Computed values

rhombohedral Ge3Si (R3m)
functional: PET-OMat-S (machine-learned potential)
wavenumber of the lowest-lying optical phonon at the Brillouin zone centre (negative if imaginary): 66.98 cm⁻¹

RbCuVN2 (P-4m2)
functional: PET-OMat-S (machine-learned potential)
wavenumber of the lowest-lying optical phonon at the Brillouin zone centre (negative if imaginary): 58.14 cm⁻¹

rhombohedral Pb2NI (R-3m)
functional: SevenNet-0 (machine-learned potential)
wavenumber of the lowest-lying optical phonon at the Brillouin zone centre (negative if imaginary): -70.64 cm⁻¹

orthorhombic Mn2PtPd (Pmmm)
functional: SevenNet-0 (machine-learned potential)
remark: not the ground state
wavenumber of the lowest-lying optical phonon at the Brillouin zone centre (negative if imaginary): 96.98 cm⁻¹